DFT results

According to PET-OMAD-S (machine-learned potential), Pd8HgLiSr4Sb6 in I-42m has a highest zone-centre vibration of the computed cell of 319.2 cm⁻¹ and an energy of mixing from Sr2LiPd4Sb3 and Sr2HgPd4Sb3 in the P-4m2 structure of 1.325 meV/atom.
At the PET-OMat-S (machine-learned potential) level, Zr2Au3AgK4S8 in C2 shows a highest zone-centre vibration of the computed cell of 367.5 cm⁻¹.